Computed values

compound & space group & case & method & result \\
\hline
KLaBe4N4 & P4/nbm, tetragonal & gap: HSE06, wavelength: 589, thickness: 500 & an independent-particle absorption spectrum (r²SCAN, shifted to HSE06's gap) & calculated blueshift of the optical absorption onset from the electronic band gap 0.77 eV; refractive index at 589 nm 2.18; Δn at 589 nm 0.011 \\
ilmenite-type NaBiO3 & - & gap: HSE06, wavelength: 589, thickness: 500 & an independent-particle absorption spectrum (r²SCAN, shifted to HSE06's gap) & calculated blueshift of the optical absorption onset from the electronic band gap 0.22 eV; spread of the absorption onset energy E_onset between polarisations 0.15 eV; linear absorption coefficient at a wavelength of 589 nm 0.00 per μm; photovoltaic efficiency limit for an absorber thickness of 500 nm 5.9 %; refractive index at 589 nm 2.12; Δn at 589 nm 0.109 \\
KZnP & P63/mmc, hexagonal & gap: HSE06, wavelength: 589, thickness: 500 & an independent-particle absorption spectrum (r²SCAN, shifted to HSE06's gap) & calculated blueshift of the optical absorption onset from the electronic band gap 0.05 eV; refractive index at 589 nm 2.97; Δn at 589 nm 0.954 \\